First-principles data

| crystal | system | method | remark | activation energy of the vacancy hop relative to Zr's own (barrier difference less binding) [eV] |
|---|---|---|---|---|
| substitutional lithium on an zirconium site in a-Ni50Zr50 | mean across local environments, one per site | PBEsol on r²SCAN geometries | the same calculation in r2SCAN missed its lab check; a learned potential made the glass; only 1 site gave a value; sites were chosen for an easy hop of the host's atom | 0.05 |
| substitutional lithium on an zirconium site in a-Cu50Zr50 | mean across local environments, one per site | RPBE on r²SCAN geometries | the same calculation in r2SCAN missed its lab check; a learned potential made the glass; only 1 site gave a value; sites were chosen for an easy hop of the host's atom | -0.04 |